With r2SCAN+rVV10, we obtain for a Ta dopant on an Y site in YNiGe (Pnma, No. 62) (1 in 8) a density of states within about 0.4 eV of the Fermi level of 0.505 states/eV per atom.
Calculations on Ti5Co3 (P4/mmm, No. 123) with OFR2 yield a density of states within about 0.4 eV of the Fermi level of 0.805 states/eV per atom, a spin polarisation near the Fermi level of 15.11 % and a largest spin moment on one atom of 0.830 μB.